First-principles data

monoclinic Li₃H₃ICl₂Br₃ (Cm, No. 8); r²SCAN; static k value: 4.8
wurtzite-derived Zn₂SbN₃; r²SCAN (remark: doubtful); static k value: 12.5
orthorhombic TiHf₃Ba₄O₁₂ (Amm2, No. 38); r²SCAN; static k value: 35.0
gamma-TeO₂, sheared by +1.5% between the [010] and [001] axes; r²SCAN; static k value: 15.2 [experiment: unstrained TeO2 (P41212): static permittivity = 23.4 (single crystal, 298 K)]
monoclinic HgLi₂SiS₃Te (Cm, No. 8); PBEsol (remark: doubtful); static k value: 11.7
orthorhombic Zn₄BeSeTe₄ (Imm2, No. 44); PBEsol; static k value: 10.8
Na2PdH6 (Fm-3m); r²SCAN; static k value: 7.0
orthorhombic MgLi₂Cl₂Br₂ (Cmmm, No. 65); PBEsol; static k value: 11.5